Calculated properties

one Cl atom filling a single Ti vacancy 0.2 Å beneath the Si/Ti-terminated (0001) facet of Ti5Si3 (chlorine relaxes away from the ideal site) was studied in rev-vdW-DF2 (remark: this method missed its lab check on pure metals), where its substitution energy (Cl taken from gaseous HCl minus ½ H2, Ti returned to solid Ti) equals -0.66 eV. a single N_Al defect 5.4 Å beneath the Al-terminated Al3Ti(110) surface (nitrogen relaxes away from the ideal site) was studied in r2SCAN+rVV10 on rescaled rev-vdW-DF2 geometries (remark: the same calculation in rev-vdW-DF2 missed its lab check on pure metals), where its substitution energy (N taken from gaseous NH3 minus 3/2 H2, Al returned to solid Al) equals 1.59 eV. Within r2SCAN+rVV10 on rescaled rev-vdW-DF2 geometries, stepped Ru(10-15) with one top-plane Ru atom replaced by Ag (remark: the same calculation in rev-vdW-DF2 missed its lab check on pure metals) is found to have a substitution energy (Ag taken from solid Ag, Ru returned to solid Ru) of -0.29 eV and a segregation energy (from the like site 3.9 Å deep, negative if this site is favored) of -2.04 eV. Within RPBE on rescaled rev-vdW-DF2 geometries, B in place of one Co atom in the top plane of the ferromagnetic Co(0001) surface (remark: the same calculation in rev-vdW-DF2 missed its lab check on pure metals) is found to have a substitution energy (B taken from gaseous BH3 minus 3/2 H2, Co returned to ferromagnetic solid Co) of -0.30 eV and a segregation energy (from the like site 4.0 Å deep, negative if this site is favored) of -0.56 eV. Mg on W's site in amorphous WN (mean over sites) was studied in DFT-r2SCAN (remark: not checked against measurements; a learned potential made the glass), where its substitution energy (against bulk Mg and bulk W) equals -0.93 eV. TiSi2(111) (Strukturbericht C54, Si termination) with Hf on one top-plane Si site (shortest axis a, longest axis c, hafnium relaxes out of the lattice site) was studied in BEEF-vdW on rescaled rev-vdW-DF2 geometries (remark: the same calculation in rev-vdW-DF2 missed its lab check on pure metals; the clean surface is partly reconstructed), where its substitution energy (Hf taken from solid Hf, Si returned to solid Si) equals 1.16 eV and its segregation energy (from the like site 4.4 Å deep, negative if this site is favored) equals -0.09 eV. Within rev-vdW-DF2, Ga in place of one Nb atom 2.2 Å below the Nb(110) surface (remark: this method missed its lab check on pure metals) is found to have a substitution energy (Ga taken from gaseous GaH3 minus 3/2 H2, Nb returned to solid Nb) of -1.84 eV and a segregation energy (from the like site 4.6 Å deep, negative if this site is favored) of 0.37 eV. one Pt atom filling a single Ru vacancy 4.2 Å beneath the Al/Ru-terminated (110) facet of RuAl was studied in BEEF-vdW on rescaled rev-vdW-DF2 geometries (remark: the same calculation in rev-vdW-DF2 missed its lab check on pure metals), where its substitution energy (Pt taken from solid Pt, Ru returned to solid Ru) equals -1.20 eV. Si-terminated NiSi2(111) with one Ni atom 3.8 Å below the surface replaced by Ga was studied in r2SCAN+rVV10 on rescaled rev-vdW-DF2 geometries (remark: the same calculation in rev-vdW-DF2 missed its lab check on pure metals), where its substitution energy (Ga taken from gaseous GaH3 minus 3/2 H2, Ni returned to ferromagnetic solid Ni) equals 2.24 eV. one silicon atom incorporated at the molybdenum lattice site 0.6 Å below the Mo3Si (110) surface terminated by silicon was studied in RPBE on rescaled rev-vdW-DF2 geometries (remark: the same calculation in rev-vdW-DF2 missed its lab check on pure metals), where its substitution energy (Si taken from solid Si, Mo returned to solid Mo) equals 0.97 eV and its segregation energy (from the like site 4.1 Å deep, negative if this site is favored) equals -0.04 eV. Within rev-vdW-DF2, one Sn dopant at a first-layer Pt lattice site of the Pt(111) slab (remark: this method missed its lab check on pure metals) is found to have a substitution energy (Sn taken from solid α-Sn, Pt returned to solid Pt) of -2.17 eV and a segregation energy (from the like site 4.6 Å deep, negative if this site is favored) of -0.89 eV. Within BEEF-vdW on rescaled rev-vdW-DF2 geometries, Ag_Si in NbSi2(10-12) (Si-terminated, top-plane site) (remark: the same calculation in rev-vdW-DF2 missed its lab check on pure metals) is found to have a substitution energy (Ag taken from solid Ag, Si returned to solid Si) of 1.27 eV and a segregation energy (from the like site 4.1 Å deep, negative if this site is favored) of -1.37 eV. Within BEEF-vdW on rescaled rev-vdW-DF2 geometries, one In dopant at a first-layer Rh lattice site of the Rh(100) slab (remark: the same calculation in rev-vdW-DF2 missed its lab check on pure metals) is found to have a substitution energy (In taken from gaseous InH3 minus 3/2 H2, Rh returned to solid Rh) of -3.62 eV and a segregation energy (from the like site 3.7 Å deep, negative if this site is favored) of -1.37 eV. Mo_Ti substitutional defect in amorphous TiB2 (average over sites) was studied in DFT-r2SCAN (remark: not checked against measurements; a learned potential made the glass), where its substitution energy (against bulk Mo and bulk Ti) equals 1.08 eV. W in place of one Si atom 2.3 Å below the Mo/Si-terminated tetragonal MoSi2(110) surface was studied in BEEF-vdW on rescaled rev-vdW-DF2 geometries (remark: the same calculation in rev-vdW-DF2 missed its lab check on pure metals), where its substitution energy (W taken from solid W, Si returned to solid Si) equals 2.47 eV and its segregation energy (from the like site 4.5 Å deep, negative if this site is favored) equals -0.80 eV. Within RPBE on rescaled rev-vdW-DF2 geometries, P in place of one N atom 4.3 Å below the TiN(100) surface (remark: the same calculation in rev-vdW-DF2 missed its lab check on pure metals) is found to have a substitution energy (P taken from gaseous PH3 minus 3/2 H2, N returned to gaseous NH3 minus 3/2 H2) of 3.11 eV.